Na adatom on a free-standing 1H-WS2 monolayer with a nearest-neighbour S divacancy in the top layer, adsorbed from above
functional: r²SCAN+rVV10
r_min(Na–S): 3.06 Å

lone sodium atom on a free-standing one-layer 1H-MoS2 membrane with one missing S atom in the top face, adsorbed from above
functional: r²SCAN+rVV10
r_min(Na–S): 3.13 Å